Computed values

DFT-PBEsol predicts that a sheet of 1T-chromium ditelluride (1 layer) has a total magnetic moment per atom of 0.81 μB per atom.
DFT-PBEsol gives Ag3NbTe3S (R3m, #160) a direction-averaged hole mass m_h (harmonic mean) of 0.381 mₑ, a G_Hill of 13.62 GPa, a modulus of elasticity (Hill average) of 34.90 GPa, a frequency of the highest optical mode at Γ in the computed cell of 391.0 cm-1, a Voigt-Reuss-Hill Poisson ratio ν_VRH of 0.281 and a longitudinal sound speed in the polycrystalline material of 2.765 km s⁻¹.
DFT-r2SCAN predicts that the (10-10) face of intermetallic RuNi (R-3m, #166) (5.2 Å film) has a work function of 4.73 eV.
DFT-PBE predicts that CdZnTe2 (P3m1) has a ΔH_f of -0.44 eV per atom.
DFT-r2SCAN predicts that a neutral Hf-on-Cu antisite in MoSi2-type Hf2Cu (I4/mmm) (under -0.8% of biaxial strain in the (001) plane, 27-atom cell) has a density of states N(E) averaged over approximately E_F ± 0.4 eV of 0.726 states/eV per atom.
DFT-PBEsol gives Ni2GaAs (nickel gallium arsenide) (Pmn21, #31) a density of states N(E) averaged over approximately E_F ± 0.2 eV of 0.396 states/eV per atom.
PET-OMat-S (machine-learned potential) gives intermetallic FeRu3 (Pm-3m, #221) a ΔH_f of 0.16 eV per atom.
DFT-PBE predicts that the (111) face of L12 Pd3Fe (Pm-3m, #221) (8.8 Å film) (remark: doubtful: it includes the strain energy of another functional's geometry) has a surface energy γ of 1.53 J m⁻².
DFT (LDA) gives a neutral hafnium vacancy defect (site 2 of 2) in Hf3ZrS8 (hafnium zirconium sulfide) (C2/m, #12) (24-atom cell) (remark: doubtful: the moment doesn't fit the electron count, so bands are partly filled on this k-mesh) a M_tot per cell of 0.585 Bohr magnetons and a largest local magnetic moment (spin contribution) of 0.078 Bohr magnetons.
DFT-PBEsol gives the (001) face of rutile-type vanadium difluoride (8.1 Å film) a surface energy γ of 1.09 J m⁻².
DFT-PBE predicts that a neutral lithium interstitial defect in lanthanum chromium oxide (R-3c, #167) (30-atom cell) has a displacement d_max of the most displaced host atom of 0.489 Å.
DFT-PBEsol predicts that the (110) face of intermetallic CoNi2Cu2 (I4/mmm, #139) (3.5 Å film) has a total magnetic moment per atom of 0.61 μB per atom.